Simulation summary

formula; system; theory; remark; result
amorphous SiO2 with 4.1 OH per nm²; "reaction O-H* + O-Sn(OMe)3* → (O)2Sn(OMe)2* + MeOH (later ligand exchange; following O-H* + Sn(OMe)4 → O-Sn(OMe)3* + MeOH; the grafted Sn is bonded to one O and one OH of the surface), 1.45 nm² cell"; HSE06-D3(BJ)//r2SCAN+rVV10 with a CCSD(T) cluster correction; "r2SCAN+rVV10 missed its lab check on barriers; one patch of a glass that a learned potential made"; "activation energy 0.67 eV; back-reaction barrier from the surface-bound products 0.74 eV; overall activation energy (maximum energy increase from any state to any later state, including desorption) 0.79 eV"
Ge(110) covered by 1 ML F (one per top Ge atom); "etch step (*Ge)GeF3 + F(g) → *Ge• + GeF4(g) (F• breaking the last Ge-Ge back bond; once the site has reacted with 2 F2), periodic surface cell, 1.36 nm² in area"; r2SCAN+rVV10; "this method missed its lab check on barriers; no saddle was found; semilocal DFT tends to lower or remove radicals' barriers"; ETS − EIS 0.00 eV